Y3Ir4Sn4 intermetallic [#71] by DFT (r2SCAN) => mean net atomic charge of Y from Bader analysis 1.77 e, mean net atomic charge of Ir from Bader analysis -1.34 e, mean net atomic charge of Sn from Bader analysis 0.01 e
Rb2NiCo2S4 [Fmmm] by DFT (r2SCAN) => mean net atomic charge of Rb from Bader analysis 0.82 e, mean net atomic charge of Ni from Bader analysis 0.44 e, mean net atomic charge of Co from Bader analysis 0.59 e, mean net atomic charge of S from Bader analysis -0.81 e
ThRu3B2 (thorium ruthenium boride) [#191] by DFT (r2SCAN) => mean net atomic charge of Th from Bader analysis 1.65 e, mean net atomic charge of Ru from Bader analysis -0.33 e, mean net atomic charge of B from Bader analysis -0.34 e
MnPdPt2 intermetallic [#139] by DFT (r2SCAN) => mean net atomic charge of Mn from Bader analysis 1.08 e, mean net atomic charge of Pd from Bader analysis -0.10 e, mean net atomic charge of Pt from Bader analysis -0.49 e
Y2ZnB2 (yttrium zinc boride) [#65] by DFT (r2SCAN) => mean net atomic charge of Y from Bader analysis 1.58 e, mean net atomic charge of Zn from Bader analysis -1.11 e, mean net atomic charge of B from Bader analysis -1.02 e
Au2Se (gold selenide) [#129] by r2SCAN+rVV10 => mean net atomic charge of Au from Bader analysis 0.05 e, mean net atomic charge of Se from Bader analysis -0.11 e
La6Bi2AsSe3 [#12] by r2SCAN+rVV10 => mean net atomic charge of La from Bader analysis 1.57 e, mean net atomic charge of Bi from Bader analysis -1.58 e, mean net atomic charge of As from Bader analysis -1.83 e, mean net atomic charge of Se from Bader analysis -1.47 e
HgC2NH2I2 [#2] by r2SCAN+rVV10 => mean net atomic charge of Hg from Bader analysis 0.53 e, mean net atomic charge of C from Bader analysis 0.57 e, mean net atomic charge of N from Bader analysis -1.30 e, mean net atomic charge of H from Bader analysis 0.10 e, mean net atomic charge of I from Bader analysis -0.29 e
La3Zn intermetallic [#71] by DFT (r2SCAN) => mean net atomic charge of La from Bader analysis 0.49 e, mean net atomic charge of Zn from Bader analysis -1.46 e
Na5AtBr4 [C2/m] by r2SCAN+rVV10 => mean net atomic charge of Na from Bader analysis 0.87 e, mean net atomic charge of At from Bader analysis -0.82 e, mean net atomic charge of Br from Bader analysis -0.88 e
CeCu4Al8 intermetallic [#139] by DFT (r2SCAN) => mean net atomic charge of Ce from Bader analysis 1.14 e, mean net atomic charge of Cu from Bader analysis -1.34 e, mean net atomic charge of Al from Bader analysis 0.53 e
Ba2Mg3Cu2 intermetallic [#12] by DFT (r2SCAN) => mean net atomic charge of Ba from Bader analysis 0.97 e, mean net atomic charge of Mg from Bader analysis 0.84 e, mean net atomic charge of Cu from Bader analysis -2.22 e
LaCuSn2 [Cmcm] by DFT (r2SCAN) => mean net atomic charge of La from Bader analysis 1.47 e, mean net atomic charge of Cu from Bader analysis -0.43 e, mean net atomic charge of Sn from Bader analysis -0.52 e
C5H3AgO3 [P21/c] by r2SCAN+rVV10 => mean net atomic charge of Ag from Bader analysis 0.69 e, mean net atomic charge of H from Bader analysis 0.12 e, mean net atomic charge of C from Bader analysis 0.51 e, mean net atomic charge of O from Bader analysis -1.20 e
LaPd9In2 intermetallic [#123] by DFT (r2SCAN) => mean net atomic charge of La from Bader analysis 1.46 e, mean net atomic charge of Pd from Bader analysis -0.35 e, mean net atomic charge of In from Bader analysis 0.84 e
Sr11Re4O24 [I41/a] by DFT (r2SCAN) => mean net atomic charge of Sr from Bader analysis 1.63 e, mean net atomic charge of Re from Bader analysis 2.96 e, mean net atomic charge of O from Bader analysis -1.24 e